Task: estimate the DFT-HSE06 result for an O vacancy with 2 added H atoms near the amorphous Al2O3/bixbyite In2O3(001) interface (in the amorphous Al2O3, 1.2 Å away from interface 1) (remark: one site in one model; a lower structure may be missing; the passivant doesn't stay bonded at the defect; includes a wider rearrangement of the stack; its depth differs with its charge; not checked against measurements).
Answer: binding energy (positive if bound) relative to 2 separate atoms of interstitial H 4.9 Å into the amorphous Al2O3 (Fermi level at the VBM of bixbyite In2O3) -0.06 eV, binding energy (positive if bound) relative to 2 separate atoms of interstitial H 4.9 Å into the amorphous Al2O3 (Fermi level at mid-gap of bixbyite In2O3) -0.06 eV and binding energy (positive if bound) relative to 2 separate atoms of interstitial H 4.9 Å into the amorphous Al2O3 (Fermi level at the CBM of bixbyite In2O3) -0.06 eV